First-principles data

the first transition state along the H3PO4-mediated Si–O hydrolysis pathway of an aqueous Si(OH)3-OSi(OSiH3)3 cluster representing SiO2 (3 further explicit waters, etchant at 1 mol/L, associative path; at this point: Si-O forms) was studied in B3LYP-D4/C-PCM, where its d(Si–O) for the bond to the leaving group equals 1.624 Å, its imaginary frequency (absolute value) equals 154 1/cm, its length of the forming Si–O bond equals 2.224 Å and its ∠(forming bond, bond to LG) equals 84 degrees.
the exchange reaction SiH2(OCH3)2(g) + AlH3(g) → SiH3OCH3(g) + AlH2(CH3O)(g) was studied in ωB97X-D3(BJ), where its bond length r(Si–O) (reactant 1, reacting bond) equals 1.64 Å, its MBO of the reacting Si–O bond in reactant 1 equals 1.16, its Si Hirshfeld charge (first reactant) equals 0.44 e, its bond distance d(Al–H) (reactant 2, reacting bond) equals 1.59 Å, its second-reactant Mayer bond order for the Al–H bond that undergoes reaction equals 0.95 and its charge on the aluminum centre in the second reactant by Hirshfeld partitioning equals 0.49 e.
the second transition state in the aqueous cleavage of the Si-O bond of SiF3-OH by H2PO4⁻ (3 further explicit waters, etchant at 1 mol/L, associative path; at this point: H transfer) was studied in B3LYP-D4/C-PCM, where its d(Si–O) for the bond to the leaving group equals 1.767 Å and its imaginary frequency (absolute value) equals 608 1/cm.
Within B3LYP-D4/C-PCM, the first transition state in the aqueous cleavage of the Si-O bond of Si(OSiH3)3-OH (a cluster model of SiO2) by OH⁻ with N(CH3)4⁺ (3 further explicit waters, etchant at 1 mol/L, its parts already together, associative path; at this point: Si-O forms and H transfer) is found to have a d(Si–O) for the bond to the leaving group of 1.649 Å, an imaginary frequency (absolute value) of 187 1/cm, a length of the forming Si–O bond of 2.400 Å and a ∠(forming bond, bond to LG) of 79 degrees.
Within B3LYP-D4/C-PCM, the first intermediate in the aqueous cleavage of the Si-O bond of SiF3-OZr(OH)3 (a cluster model of a silicate of Zr) by HF with H3O⁺ (3 further explicit waters, etchant at 1 mol/L, its parts already together, associative path; at this point: adduct) is found to have a d(Si–O) for the bond to the leaving group of 1.635 Å.
the first transition state in the aqueous cleavage of the Si-O bond of SiF3-OTi(OH)3 (a cluster model of a silicate of Ti) by acid hydrolysis with H3O⁺ (3 further explicit waters, etchant at 1 mol/L, associative path; at this point: Si-O forms) was studied in B3LYP-D4/C-PCM, where its d(Si–O) for the bond to the leaving group equals 1.599 Å, its imaginary frequency (absolute value) equals 164 1/cm, its length of the forming Si–O bond equals 2.278 Å and its ∠(forming bond, bond to LG) equals 82 degrees.
Within B3LYP-D4/C-PCM, the first transition state in the aqueous cleavage of the Si-O bond of Si(OSiH3)(CH3)2-OSiH3 (a cluster model of a low-k organosilicate) by water (helped by NH3) (3 further explicit waters, etchant at 1 mol/L, associative path; at this point: Si-O forms and H transfer) is found to have a d(Si–O) for the bond to the leaving group of 1.683 Å, an imaginary frequency (absolute value) of 820 1/cm, a length of the forming Si–O bond of 2.047 Å and a ∠(forming bond, bond to LG) of 80 degrees.
the fifth transition state in the aqueous cleavage of the Si-O bond of SiF3-OAl(OH)2(H2O) (a cluster model of a silicate of Al) by HF with H3O⁺ (3 further explicit waters, etchant at 1 mol/L, its parts already together, associative path; at this point: Si-O breaks) was studied in B3LYP-D4/C-PCM, where its d(Si–O) for the bond to the leaving group equals 2.955 Å and its imaginary frequency (absolute value) equals 58 1/cm.
the third transition state in the aqueous cleavage of the Si-O bond of Si(OH)3-OB(OH)3⁻ (a cluster model of borosilicate glass) by F⁻ with NH4⁺ (3 further explicit waters, etchant at 1 mol/L, its parts already together, associative path; at this point: Si-O breaks) was studied in B3LYP-D4/C-PCM, where its d(Si–O) for the bond to the leaving group equals 2.254 Å and its imaginary frequency (absolute value) equals 139 1/cm.
the SiF3-OSiH3 cluster model of SiO2 at the first transition state of silicon–oxygen bond scission by HF2⁻ in water (4 further explicit waters, etchant at 1 mol/L, associative path; at this point: Si-F forms and H transfer) was studied in B3LYP-D4/C-PCM, where its d(Si–O) for the bond to the leaving group equals 1.593 Å, its imaginary frequency (absolute value) equals 97 1/cm, its length of the forming Si–F bond equals 2.365 Å and its ∠(forming bond, bond to LG) equals 80 degrees.
the fourth transition state in the aqueous cleavage of the Si-O bond of SiF3-OSi(OH)3 (a cluster model of SiO2) by F⁻ (2 further explicit waters, etchant at 1 mol/L, associative path; at this point: Si-O breaks) was studied in B3LYP-D4/C-PCM, where its d(Si–O) for the bond to the leaving group equals 2.431 Å and its imaginary frequency (absolute value) equals 54 1/cm.
Within B3LYP-D4/C-PCM, the first intermediate in the aqueous cleavage of the Si-O bond of Si(OH)-O at a corner of the cube Si8O12, whose other corners bear H (a cluster model of SiO2) by acid hydrolysis with H3O⁺ (3 further explicit waters, etchant at 1 mol/L, associative path; at this point: adduct) is found to have a d(Si–O) for the bond to the leaving group of 1.635 Å.
Within B3LYP-D4/C-PCM, the second intermediate in the cleavage of the Si–O bond of the SiO2 cluster model SiF3-OSiH3 by HF2⁻ in aqueous solution (6 further explicit waters, etchant at 1 mol/L, associative path; at this point: adduct) is found to have a d(Si–O) for the bond to the leaving group of 1.782 Å.
the second intermediate in the aqueous cleavage of the Si-O bond of Si(OSiH3)F2-OSiH3 (a cluster model of SiO2) by acid hydrolysis with H3O⁺ (2 further explicit waters, etchant at 1 mol/L, associative path; at this point: adduct) was studied in B3LYP-D4/C-PCM, where its d(Si–O) for the bond to the leaving group equals 1.617 Å.
intermediate 2 of Si(NH2)3-NH2 + H2O (Si–N scission, H3PO4-assisted, aqueous, silicon nitride cluster model) (3 further explicit waters, etchant at 1 mol/L, associative path; at this point: adduct) was studied in B3LYP-D4/C-PCM, where its Si-O bond length (entering group) equals 1.677 Å and its ∠(new bond, bond to LG) equals 91 degrees.
the second intermediate in the aqueous cleavage of the Si-O bond of SiF3-OGa(OH)2(H2O) (a cluster model of a silicate of Ga) by water (helped by H3PO4) (3 further explicit waters, etchant at 1 mol/L, associative path; at this point: adduct) was studied in B3LYP-D4/C-PCM, where its d(Si–O) for the bond to the leaving group equals 1.704 Å.
the aqueous-phase intermediate of Si-O bond breaking in cluster Si(OSiH3)(CH3)2-OSiH3 (low-k organosilicate model) by anionic H2PO4⁻ (3 further explicit waters, etchant at 1 mol/L, associative path; at this point: adduct) was studied in B3LYP-D4/C-PCM, where its d(Si–O) for the bond to the leaving group equals 1.813 Å.
the first transition state in the aqueous cleavage of the Si-O bond of Si(CH3)2-O in the ring Si(CH3)2O(SiH2O) (a cluster model of a low-k organosilicate) by HF (3 further explicit waters, etchant at 1 mol/L, associative path; at this point: Si-F forms and H transfer) was studied in B3LYP-D4/C-PCM (remark: a structure keeps a stray imaginary mode), where its d(Si–O) for the bond to the leaving group equals 1.770 Å, its imaginary frequency (absolute value) equals 181 1/cm, its length of the forming Si–F bond equals 2.323 Å and its ∠(forming bond, bond to LG) equals 165 degrees.
Within B3LYP-D4/C-PCM, the third transition state in the aqueous cleavage of the Si-O bond of SiF3-OTi(OH)3 (a cluster model of a silicate of Ti) by water (3 further explicit waters, in pure water, associative path; at this point: Si-O breaks) (remark: the vibrations don't confirm a saddle) is found to have a d(Si–O) for the bond to the leaving group of 2.635 Å and an imaginary frequency (absolute value) of 26 1/cm.
the transition state of the first step in aqueous-phase Si-O cleavage of the SiO2 model compound SiF3-OSi(OH)3 by H2O (4 further explicit waters, in pure water, associative path; at this point: Si-O forms) was studied in B3LYP-D4/C-PCM (remark: the vibrations don't confirm a saddle), where its d(Si–O) for the bond to the leaving group equals 1.585 Å, its length of the forming Si–O bond equals 2.379 Å and its ∠(forming bond, bond to LG) equals 82 degrees.
Within B3LYP-D4/C-PCM, the reaction intermediate for Si–O bond cleavage by NH2O⁻ in the SiO2 cluster model Si(OSiH3)3-OH in aqueous solution (3 further explicit waters, etchant at 1 mol/L, associative path; at this point: adduct) is found to have a d(Si–O) for the bond to the leaving group of 1.684 Å.